DFT results

| Compound | System | Theory | Remark | Result |
|---|---|---|---|---|
| missing O atom near the interface of a SiO2 film on GaN(1-100) | z = 2.2 Å into a-SiO2 (z = 0 at interface 2), bonding neighbors: 2 Si | TASK | one site in one model; the same calculation in HSE06 missed its lab check | ε(+2/0) − E_VBM, GaN 0.63 eV |
| interstitial H near the interface of Al2O3 on GaN(0001) | 2.0 Å into the amorphous Al2O3 from interface 2, the N face, (000-1), of GaN against Al2O3, bonded to 1 O at charge +1, bonded to 2 Al at charge -1 | HISS | one site in one model; a metastable level in HSE06; its depth differs with its charge; the same calculation in HSE06 missed its lab check | ε(0/-1) − E_VBM, GaN 1.44 eV |
| N vacancy near the interface of Si3N4 on the polar faces of GaN | GaN side of interface 1, the Ga-face (0001) of GaN facing Si3N4, 1.4 Å in, 4 Ga neighbours | TASK | one site in one model; the same calculation in HSE06 missed its lab check | ε(+1/0) − E_VBM, GaN 2.60 eV; ε(0/-1) − E_VBM, GaN 2.79 eV |
| interstitial H near the interface of pseudomorphic Al0.25Ga0.75N on GaN(0001) | 5.2 Å into the Al0.25Ga0.75N from interface 2, the N face, (000-1), of GaN against Al0.25Ga0.75N, bonded to 1 Ga + 1 N at charge +1, bonded to 3 Ga at charge -1 | HISS | one site in one model; one charge is only metastable; the same calculation in HSE06 missed its lab check | ε(+1/0) − E_VBM, GaN 4.18 eV |
| near-interface H_i at the GaN(0001)/Al2SiO5 interface | 5.1 Å into the GaN from interface 2, the N face, (000-1), of GaN against Al2SiO5, bonded to 1 Ga + 1 N at charge +1, bonded to 3 Ga at charge -1 | r2SCAN | one site in one model; the same calculation in HSE06 missed its lab check | ε(+1/-1) − E_VBM, GaN 2.17 eV |